DFT results

Rb2Au2ZnAs2 [C2/m]; r2SCAN; heat of formation -0.50 eV atom⁻¹
monoclinic GeLi5N3 [Cc]; r2SCAN; heat of formation -0.62 eV atom⁻¹
(NH4)2S4 [P21212]; r2SCAN+rVV10; heat of formation -0.28 eV atom⁻¹ [measured: NH4S2 (phase not stated): formation enthalpy = -34.5 kcal/mol]
tetragonal Cd4Mg3Pb5 [P4/mmm]; r2SCAN; heat of formation -0.03 eV atom⁻¹
Y2CoMnO6 [P21/c]; r2SCAN+U; heat of formation -2.87 eV atom⁻¹
orthorhombic Cl3PbRb [Pnma]; r2SCAN+rVV10; heat of formation -1.77 eV atom⁻¹
tetragonal CeCoO8Pa2 [P42/nnm]; r2SCAN+U; heat of formation -3.47 eV atom⁻¹
orthorhombic CoMnO6Te2 [Pmc21]; r2SCAN+U; heat of formation -1.37 eV atom⁻¹
tetragonal Ca2LuO6Ru [P42/n]; r2SCAN; heat of formation -2.71 eV atom⁻¹
orthorhombic ClF2V [Ima2]; r2SCAN+U; heat of formation -2.47 eV atom⁻¹
triclinic Au2CO4 [P-1]; r2SCAN+rVV10; heat of formation -0.59 eV atom⁻¹
orthorhombic CaGe3Ni5 [Cmcm]; r2SCAN; heat of formation -0.43 eV atom⁻¹
α-C3Mg2; r2SCAN; heat of formation 0.06 eV atom⁻¹ [measured: formation enthalpy = 79.5 kJ/mol (298 K)]
triclinic Fe8Li6MnO16 [P1]; r2SCAN; heat of formation -1.87 eV atom⁻¹
trigonal InLiP2Se6 [P-31c]; HSEsol; heat of formation -0.52 eV atom⁻¹
trigonal S11SeV6 [P31m]; r2SCAN+rVV10; heat of formation -1.02 eV atom⁻¹